With vdW-DF-cx, we obtain for Ca3SrTe2S2 in Cmmm, orthorhombic an energy of mixing from SrCa3S4 and SrCa3Te4 in the Cmmm structure of 97.96 meV/atom.